Task: estimate the PBE+D3(BJ) result for Zn2PCl (P3m1, No. 156).
Answer: energy of formation -0.42 eV/atom

Task: estimate the SevenNet-0 (machine-learned potential) result for L21 ScCu2In.
Answer: energy of formation -0.33 eV/atom